With r²SCAN+rVV10, we obtain for an S vacancy with added Cl near the interface of amorphous HfO2 on monolayer WS2 (1.5 Å into the monolayer WS2 from interface 1) (remark: one site in one model; not checked against measurements) a binding energy (positive if bound) relative to a free Cl atom (Fermi level at the VBM of monolayer WS2) of 4.55 eV and a binding energy (positive if bound) relative to a free Cl atom (Fermi level at mid-gap of monolayer WS2) of 3.69 eV.
With HISS, we obtain for a Si dangling bond (backed by three O) with added Cl near the interface of SiO2 on Si0.5Ge0.5(001) strained to Si (in the amorphous SiO2, 3.2 Å away from interface 2) (remark: one site in one model; the site was built around H, so may be tight; a lower structure may be missing; not checked against measurements) a binding energy (positive if bound) relative to a free Cl atom (charge 0 before and after) of 4.96 eV, a binding energy (positive if bound) relative to a free Cl atom (Fermi level at the VBM of Si0.5Ge0.5) of 4.96 eV, a binding energy (positive if bound) relative to a free Cl atom (Fermi level at mid-gap of Si0.5Ge0.5) of 4.96 eV and a binding energy (positive if bound) relative to a free Cl atom (Fermi level at the CBM of Si0.5Ge0.5) of 4.96 eV.
With HSE06, we obtain for oxygen vacancy with incorporated chlorine near the interface between amorphous HfO2 and the amorphous SiO2 beneath it (in the amorphous HfO2, 5.5 Å away from interface 1) (remark: one site in one model; not checked against measurements) a binding energy (positive if bound) relative to a free Cl atom (charge +1 before and after) of 4.04 eV and a binding energy (positive if bound) relative to a free Cl atom (charge 0 before and after) of 3.47 eV.
Calculations on an O vacancy with added Cl near the interface of amorphous HfO2 on amorphous InGaZnO4 (0.0 Å into the amorphous HfO2 from interface 1) with HISS (remark: one site in one model; includes a wider rearrangement of the stack; a lower structure may be missing; not checked against measurements) yield a binding energy (positive if bound) relative to a free Cl atom (Fermi level at the VBM of amorphous InGaZnO4) of 0.76 eV, a binding energy (positive if bound) relative to a free Cl atom (Fermi level at mid-gap of amorphous InGaZnO4) of 2.54 eV and a binding energy (positive if bound) relative to a free Cl atom (Fermi level at the CBM of amorphous InGaZnO4) of 4.32 eV.